Computed values

r2SCAN run on ordered Hf0.5Zr0.5O2 in P-1, No. 2, substitutional W on the Zr site (W(Zr)), alloy with an ordered atomic arrangement (remark: this charge state isn't settled) finished: nearest-neighbor W-O distance (charge state -3) = 2.05 Å, distance of the W atom from the lattice site, charge -3 = 0.63 Å